Compound	Symmetry	System	Theory	Calculated electronic band gap [eV]
GaInSSe	R3m	(0001)-plane biaxial strain: +1.6%	r²SCAN0	2.1
VB4	Immm	-	PBEsol	0.0